DFT results

Formula; Symmetry; System; Functional; Result
Sc2AlSi2; P4/mbm; (100) surface; r²SCAN+rVV10; electron work function 4.31 eV
La3YSc4O12; Pm; -; HSE06; theoretical bandgap 5.96 eV
Cu2HgSiSeS3; Cm; -; HSE06; "theoretical E_g^dir 1.46 eV; ρ 5.43 g/cm3; energy relative to competing phases 19 meV per atom"
cherepanovite (rhodium monoarsenide); -; -; r2SCAN; magnetic moment 0.00 μB per atom